At the PBEsol level, a C-on-N substitution (CN) in SrBaNBr (R3m, rhombohedral) (on 1 of 7 sublattice sites) (remark: doubtful) shows a maximum local spin moment of 0.580 Bohr magnetons. At the LDA level, Ti₂CN (R3̄m, rhombohedral) (remark: doubtful: it includes the strain energy of another functional's geometry) shows a heat of formation of -1.7 eV atom⁻¹. According to PBE, YSc5N6 (C2/m) has a K0 of 187 GPa. According to PBEsol, the (112̄0) surface plane of ordered Cd₀.₅Mg₀.₅S₀.₅Se₀.₅ (P3m1, trigonal) (film thickness 4.2 Å) has an electron affinity (EA) of 3.6 eV.